{"compound": "hexagonal La2O3", "system": "interstitial molybdenum", "method": "G₀W₀@r2SCAN + r2SCAN relaxation energies", "remark": "a lower state may be missing; less sure for a partly filled d or f shell; r2SCAN misplaces the host's 4f levels; the host's gap may be too narrow; not converged with the cell's size; not checked against measurements", "E(+/0) - E_VBM [eV]": 4.03}
{"compound": "bare W(110)", "system": "reaction HfCp(NMe2)3 → Hf(C5H5)(NMe2)2* + NMe2* (HfCp(NMe2)3 = (cyclopentadienyl)tris(dimethylamido)hafnium) at a full inhibitor layer of butyl(dimethylamino)dimethylsilane (bound by SiMe2(nBu)(NMe2) → SiC8H20N* + ½ H2; 2.0 per nm²), less one molecule per cell,, 1.48 nm² cell", "method": "rev-vdW-DF2//r2SCAN+rVV10", "remark": "not checked against measurements; from a constrained structure, not a true saddle; the top may be a constrained point on the way into the layer", "energy of the transition state with respect to the separated reactants [eV]": 0.08, "transition-state energy relative to the adsorbed state [eV]": 0.90, "change in transition-state energy on inhibition, inhibited minus uninhibited, most favourable site on each surface [eV]": 2.46}
{"compound": "low-density a-InGaZnO4 (ρ = 4.75 g/cm³)", "system": "O atom (neighbours Ga at 1.86 Å (which has 3 O), Zn at 1.88 Å (4 O), In at 2.23 Å (6 O), Zn at 2.31 Å (5 O); 2.87 Å from the defect) at interstitial H (charge -1; as H on metal; nearest metals Ga at 1.6 Å, Zn at 2.4 Å, Ga at 3.3 Å, Zn at 3.4 Å and Zn at 3.5 Å)", "method": "DFT (r2SCAN)", "remark": "such values missed their lab check; a learned potential made the glass; usually not the lowest form at this charge", "¹⁷O quadrupole coupling C_Q (eQV_zz/h) [MHz]": 3.73, "η (EFG)": 0.34}
{"compound": "parallel bilayer of SnS2 on H-MoTe2 in AbA AbC stacking", "system": "sites lettered from the bottom, anions in capitals, strained to a common lattice", "method": "DFT (LDA)", "remark": "not checked against measurements; rough, as the gap is nearly or fully closed", "energy with respect to AbA BcA stacking [meV per unit cell]": 98.17, "d_int (distance between the layers' facing atomic planes) [Å]": 3.809, "electrostatic potential offset between vacuum plateaus (top minus bottom) [mV]": -121.4}
{"compound": "oxygen–nickel neutral-atom pair in isolation", "system": "lowest electronic state found, classical scattering by the repulsive part of the potential, by centre-of-mass energy", "method": "scalar-relativistic PBE0", "remark": "not checked against measurements", "momentum-transport cross section for collisions at 100 eV [Å²]": 2.04, "momentum-transport cross section for collisions at 300 eV [Å²]": 1.18, "momentum-transport cross section for collisions at 1000 eV [Å²]": 0.594, "momentum-transport cross section for collisions at 3000 eV [Å²]": 0.264}
{"compound": "the reaction 1/2 [RhCl(CO)2]2(g) + 2 AlI3(g) → RhAl(s) + AlClI2(g) + 2 CO(g) + 2 I2(g)", "method": "ωB97M(2) with measured sublimation enthalpies and rev-vdW-DF2's formation energy of the solid", "remark": "the same calculation in ωB97M-V missed its lab check", "reaction enthalpy at 298 K [eV]": 2.15}
{"compound": "aqueous reaction H2SO4 + Al(OH)2(OAl(OH)2(H2O))(H2O) → S(O)2(OH)(OAl(OH)2(H2O)) + Al(OH)3(H2O)", "system": "undissociated molecules at 1 mol/L in pure water, no explicit solvent", "method": "r2SCAN-D4/SMD//B3LYP-D4", "remark": "checked against only a few measurements", "change in Gibbs energy on reaction at 25 °C [kJ/mol]": -11.4}
{"compound": "gaseous (SiMe2OMe)2O", "system": "name: 1,3-dimethoxytetramethyldisiloxane", "method": "binary-encounter-Bethe (BEB) theory on Hartree-Fock orbitals with an ωB97M-V threshold", "total electron-impact ionization cross section at the peak [Å²]": 26.1}
{"compound": "Cu", "space_group": "Fm-3m", "system": "in uniaxial strain normal to (111), lateral lattice held", "method": "DFT (r2SCAN)", "remark": "past the first instability in r2SCAN", "in-plane normal stress component parallel to [1-10] at the stress maximum (positive if tensile) [GPa]": 9.51, "normal stress σ acting in the plane at 90° to [1-10], at the highest point of the stress-strain curve (σ > 0 in tension) [GPa]": 9.51, "minimum Cu–Cu distance at maximum stress among atoms that are neighbors in the unstrained crystal [Å]": 2.53, "max. Cu-Cu interatomic distance at max. stress (zero-strain neighbor list) [Å]": 2.89}
{"compound": "amorphous In-Ga-O with In:Ga = 3:1", "system": "O atom (bonded to 4 In; 3.27 Å from the defect) at an O vacancy holding two H (charge +2; as one H on metal and a hydroxyl; the missing O was bonded to 3 In; nearest metals In at 1.8 Å, In at 2.2 Å, In at 2.3 Å, In at 3.7 Å and In at 3.7 Å)", "method": "DFT (r2SCAN)", "remark": "not checked against measurements; a learned potential made the glass; without the cell's charged background, about 0.2 eV higher per unit of positive charge; with the core hole its sign may differ", "initial-state contribution to the O 1s binding energy shift from the average over O atoms in the defect-free film [eV]": 0.43, "initial-state ΔBE(O 1s) vs. the same atom without the defect [eV]": 0.29}
{"compound": "[Al(C5H8NO4)(OH)(H2O)4]⁺(aq)", "system": "octahedral, singlet, ligand bound by 1 carboxyl O, protonated at amine N; ligand, in any protonation state: L-glutamate", "method": "B3LYP-D4/C-PCM with 12 explicit outer waters", "average bond distance between Al and the carboxyl O of the ligand [Å]": 1.938, "mean aluminum–oxygen distance for coordinated OH⁻ [Å]": 1.831, "mean bond length ⟨Al–Ow⟩ [Å]": 1.929, "total number of HBs donated to the outer solvating waters": 7, "number of hydrogen bonds accepted from outer-sphere water molecules": 6}
{"compound": "Al (fcc) sigma-7 (321)[-111] symmetric tilt grain boundary with Pb solute", "system": "one solute atom per 1.19 nm²", "method": "RPBE", "remark": "the same calculation in r2SCAN missed its lab check", "energy change on moving the solute from a substitutional site in bulk Al to the most stable segregation site [eV]": -1.02}
{"compound": "α-cristobalite SiO2(101) with 4.9 single silanols per nm²", "system": "F atom (in F2Si; bonded to Si; one of 2 alike) of reacted SiF2 (turned into F2HOSi (with OH from the slab, on Si)), coverage 0.61 per nm²", "method": "r2SCAN+rVV10", "remark": "other products may be lower", "interatomic distance between bonded F and Si atoms [Å]": 1.58, "z − z(top heavy atom of the adsorbate-free surface) [Å]": 1.5}
{"compound": "decomposition step of surface-bound cyclic C(C)CHCHCHCH to cyclic C(C)CCHCHCH plus adsorbed H on Rh(211)", "method": "rev-vdW-DF2", "remark": "not checked against measurements", "reaction energy at infinite separation of the adsorbed species [eV]": 0.27}
{"compound": "zinc-blende phase of Al0.67Sc0.33N in which zinc substitution for 6.25% of the cations is compensated by vacancies on 2.08% of the nitrogen sublattice", "system": "stress-free, one quasi-random Al29Sc16Zn3N47 cell", "method": "DFT (PBEsol)", "remark": "not checked against measurements", "lattice parameter a [Å]": 4.542}
{"compound": "otherwise Cl-passivated Si(001)-2×1 surface", "system": "reaction Ga(C2H5)3(g) → Ga(C2H5)2* + C2H5* (dissociative adsorption) at the two atoms of one dimer (bare Si and bare Si), 2.36 nm² cell", "method": "RPBE//r2SCAN+rVV10", "remark": "not checked against measurements", "product energy referenced to the separated reactants [eV]": -1.22}
{"compound": "splitting of chemisorbed HCN into adsorbed CN and a hydrogen adatom on Al-terminated RuAl(100)", "method": "optB88-vdW//rev-vdW-DF2", "remark": "the same calculation in rev-vdW-DF2 missed its lab check; the saddle has no imaginary mode on a rigid slab", "Ea from the adsorbed reactant [eV]": 0.98, "energy of the activated complex relative to the reactant in the gas phase [eV]": -0.52}
{"compound": "reaction NbH(g) → Nb(g) + H(g)", "method": "B2GP-PLYP-D3(BJ)//ωB97X-D3(BJ)", "remark": "not checked against measurements", "bond dissociation energy D_0 [eV]": 2.66}
{"compound": "surface reaction CH3OH* + I* ⟶ CH3O* + HI* on the Mo(321) slab", "method": "harmonic transition-state theory on r2SCAN+rVV10//rev-vdW-DF2", "remark": "the same calculation in rev-vdW-DF2 missed its lab check on barriers", "log10 k_fwd (s⁻¹ per site, unit coverages) at 200 °C": 2.8, "log10 k_fwd (s⁻¹ per site, unit coverages) at 300 °C": 4.5, "log10 k_fwd (s⁻¹ per site, unit coverages) at 400 °C": 5.7, "log10 of the backward rate constant in site⁻¹ s⁻¹ at 300 °C and unit coverages": 10.9}
{"compound": "the gas-phase dissociative ionization e⁻ + HfHF → HfH + F⁺ + 2 e⁻", "method": "CCSD(T)//ωB97X-D3(BJ)", "remark": "not checked against measurements", "0 K thermochemical threshold energy [eV]": 24.10}
{"compound": "one Pd atom on ideal, vacancy-free freestanding monolayer graphene", "method": "r2SCAN+rVV10", "remark": "not checked against measurements", "ΔE‡ for passage through the sheet, relative to the landing site [eV]": 10.48}
{"compound": "otherwise H-covered (000-1) surface of 4H-SiC", "system": "reaction SiH3CH3(g) → SiH2CH3* + H* (dissociative adsorption) at two neighbouring top atoms (bare C and bare C), 0.98 nm² cell", "method": "r2SCAN+rVV10", "ZPE shift of the initial-state adsorption energy (before reaction) [eV]": 0.02, "zero-point vibrational energy (ZPVE) correction to the reaction energy of the product relative to the separated reactants [eV]": 0.17}
{"compound": "gaseous GaCl3(OH2)", "system": "name: aquatrichlorogallium", "method": "ωB97M-V//ωB97X-D3(BJ)", "weight of Ga-centered 4s orbitals in the fragmented anion's excess-electron orbital [%]": 37, "weight of Cl-centered 3p orbitals in the fragmented anion's excess-electron orbital [%]": 35, "weight of Ga-centered 4p orbitals in the fragmented anion's excess-electron orbital [%]": 20, "fraction of the fragmented anion's excess-electron orbital lying outside the occupied free-atom shells [%]": 7, "r_rms of the excess-electron orbital (fragmented anion) [Å]": 2.0}
{"compound": "amorphous Ta2O5 with 4.7 OH per 100 Å² of surface", "system": "bis(ethylcyclopentadienyl)ruthenium adsorbed on a full inhibitor layer of aniline (bound by aniline + OH* → C6H6N* + H2O; 3.9 per nm²), 1.27 nm² cell, gas at 10 Pa", "method": "transition-state theory on optB88-vdW//r2SCAN+rVV10", "remark": "not checked against measurements; one patch of a glass that a learned potential made; the slab has a lower form; with estimated vibrations", "log10 of the equilibrium fractional coverage by the intact molecule at 250 °C, ignoring reactions": -5.8}